DFT results

Fe$_{3}$Sn$_{2}$S$_{2}$ in R$\bar{3}$m, rhombohedral / r2SCAN / mean Bader charge on iron atoms: 0.40 e / mean Bader charge on tin atoms: 0.34 e / mean Bader charge on sulfur atoms: -0.94 e
K2ScUTe4 in P2/m / r2SCAN+rVV10 / mean Bader charge on potassium atoms: 0.79 e / mean Bader charge on scandium atoms: 1.72 e / mean Bader charge on uranium atoms: 1.70 e / mean Bader charge on tellurium atoms: -1.25 e
Li2Al(CO3)(PO4) in P21/m / r2SCAN / mean Bader charge on lithium atoms: 0.92 e / mean Bader charge on aluminum atoms: 2.61 e / mean Bader charge on carbon atoms: 2.37 e / mean Bader charge on phosphorus atoms: 3.92 e / mean Bader charge on oxygen atoms: -1.53 e
Y$_{6}$NiBi$_{2}$ in P$\bar{6}$2m, hexagonal / r2SCAN+rVV10 / mean Bader charge on yttrium atoms: 1.20 e / mean Bader charge on nickel atoms: -2.96 e / mean Bader charge on bismuth atoms: -2.12 e